When rutile TiO₂ (C2/m film, (111) orientation, epitaxially clamped to RuO₂) is calculated with HSE06 on r2SCAN+rVV10 geometries (remark: not checked against measurements), the calculated VBM–CBM gap is 3.47 eV.

When the hydrolysis of the Si–F bond in SiH₂(SiH₃)–F (a cluster model of halogen-etched silicon) in aqueous solution (neat H₂O, associative path, 3 added explicit H₂O) is calculated with ωB97M-V/C-PCM//B3LYP-D4 (remark: this method missed its lab check), the G_rel of the reactant complex (RC) at 25 °C, with the infinitely separated reactants set to zero is 19.1 kJ/mol, the free energy of intermediate 1 (adduct) at 25 °C with respect to the separated reactants is 18.9 kJ/mol, the ΔG(separated reactants → adduct Int2) at 25 °C is 75.9 kJ/mol and the Gibbs free energy of the product complex relative to the separated reactants at 25 °C is 34.2 kJ/mol.

When Mo at an interstitial site (Moᵢ) in alpha-gallium(III) oxide (R-3c, #167) is calculated with DFT (r2SCAN) (remark: the guest may have taken a host atom's site), the molybdenum Bader net charge at a total defect charge of +6 is 2.91 e, the molybdenum Bader net charge at a total defect charge of +5 is 2.64 e, the molybdenum Bader net charge at a total defect charge of +4 is 2.33 e and the molybdenum Bader net charge at a total defect charge of +3 is 1.93 e.

We ran scalar-relativistic r2SCAN on an isolated neutral Al–Ag atom pair (lowest state identified, spin-unrestricted SCF) and found that its mean-square total spin ⟨S²⟩ at a distance of 1.8 Å is 0.00, its mean-square total spin ⟨S²⟩ at a distance of 2 Å is 0.00 and its mean-square total spin ⟨S²⟩ at a distance of 2.2 Å is 0.00.